When ScPd4H2 (I4/m) is calculated with r²SCAN, the magnetic moment per atom is 0.00 μB/atom. When Cs₂GeV₂O₈ (P3̄) is calculated with r²SCAN+rVV10, the V/N is 17.9 Å3/atom. We ran a learned potential, at 300 K with vibrations, on a structure that the potential relaxed and DFT didn't on Tm₃Zn₁₁ intermetallic (Immm) and found that its volume at 300 K from a machine-learned potential including vibrational effects is 17.62 Å3/atom. Measurements on NiP2 (phase not stated) find a density of 4.7 g/cm³ (synthesised at 65 kbar). When nickel diphosphide (R3̄) is calculated with r²SCAN, the density is 4.16 g/cm³, the energy relative to competing phases is 280 meV/atom and the cohesion energy is 3.96 eV/atom.